Calculated properties

M'-type GdO4Ta; GGA-PBEsol; formation energy per atom -3.34 eV atom⁻¹
AlCo4Fe2Ga [#59], periodic 2/2 multilayer; GGA-PBEsol; formation energy per atom -0.30 eV atom⁻¹
CoMo2Ni [#25]; r2SCAN+rVV10; V/N 12.6 Å³ per atom
RhPt2 [I4/mmm]; GGA-PBEsol; DOS near EF (about ±0.4 eV) 1.619 states/eV per atom